Simulation summary

Formula, Space group, Functional, α at 589 nm (direct transitions only) [per μm]
CuAgBr₆, No. 2, r²SCAN+rVV10 shifted to the HSE06 gap, 12
AuCsI₂Br, No. 139, r²SCAN+rVV10 shifted to the HSE06 gap, 31
V₃AgO₈, No. 12, r²SCAN shifted to the HSE06 gap, 19
C₁₂H₅N₅O₂S₆, No. 2, r²SCAN+rVV10 shifted to the HSE06 gap, 3.5